* F8MnSb (P2_1): r2SCAN+U+rVV10 calculated band gap 1.6 eV
* MgP4 (C2/c): r2SCAN+rVV10 calculated band gap 0.5 eV